Computed values

Compound; Case; Theory; Distance from Cl to Ga (the 2nd nearest Ga) [Å]; Stretching force constant between Cl and Ga (the 2nd nearest Ga) [eV/Å²]
hexagonal gallium mononitride; Cl_i center, q = +1; DFT-PBEsol; 2.33; 6.5